AlNbO4 (space group I-4m2), +1% biaxial strain in the (001) plane / DFT-r2SCAN / strain normal to the (001) plane -1.066 %
Zr2Cu3In2 (space group R-3m) / DFT-r2SCAN / density of states within about 0.2 eV of the Fermi level 0.602 states/eV per atom
Ag2H6P2IBr (space group Pm) / DFT-PBEsol / formation energy -0.2 eV/atom
BaHSI (space group P6_3mc) / AFQMC / cohesive energy 3.638 eV/atom
Ba2Ni (space group R-3m) / DFT-HSE06 / density of states within about 0.4 eV of the Fermi level 0.535 states/eV per atom
Li5CuO4 (space group C2/m) / MACE-MPA-0 (machine-learned potential) (remark: without LO-TO splitting) / highest zone-center phonon frequency 582 cm-1
W3Fe5 (space group P4/mmm), at 4.5 GPa / MACE-MPA-0 (machine-learned potential) / lowest optical phonon at the zone centre (negative if imaginary) 68.11 cm⁻¹
Hf2SnSTeSe4 (space group P1) / rVV10 / mean distance from Te to its 3 nearest neighbours 3.006 Å
SrAg2GeP (space group I4mm) / DFT (LDA) / density of states within about 0.2 eV of the Fermi level 0.209 states/eV per atom
WV3C4 (space group Pmm2) / HISS / density of states within about 0.2 eV of the Fermi level 0.396 states/eV per atom
Ir2PdZn4 (space group I4/mmm) / DFT-PBEsol (remark: without LO-TO splitting) / highest zone-center phonon frequency 265 cm-1
ordered HgS0.8Te0.2 (space group I-4m2) / DFT-PBEsol / shear modulus (Hill average) 13.06 GPa / Young's modulus (Hill average) 36.35 GPa / elastic constant C11 82.80 GPa / elastic constant C12 36.08 GPa / elastic constant C13 49.79 GPa / elastic constant C33 64.06 GPa
NaLiGeF6 (space group P312) / DFT-r2SCAN / static dielectric constant 5
TiZrSnSe6 (space group R3) / PET-OMat-S (machine-learned potential) (remark: doubtful: it includes the strain energy of another functional's geometry) / formation energy -0.9 eV/atom
GaAl2P3 (space group C222) / DFT-PBEsol / volume 20 Å³/atom
Y2AgSn (space group Fm-3m) / DFT-r2SCAN (remark: without LO-TO splitting) / highest zone-center phonon frequency 153 cm-1